Compound & Symmetry & Case & Method & Remark & Isotropic ⁵¹V hyperfine coupling a [MHz] & Axial ⁵¹V hyperfine coupling b (A∥ = a + 2b) [MHz] \\
\hline
4H-SiC & P63mc & vanadium (V, which isn't a vacancy) on Si's site next to a vacancy of Si, 4H polytype, charge -2, spin 1/2, on the hexagonal site of Si and the quasi-cubic site of Si, about C1 symmetry, nucleus: V with 4 C at 1.77 to 2.08 Å, part of the defect, 4.38 Å from the atom with the most spin & HSE06 hybrid DFT & transition-metal guests' couplings missed their lab check; the ground state is unsure; the orbital term is left out, and may be large & 3.11 & 5.86 \\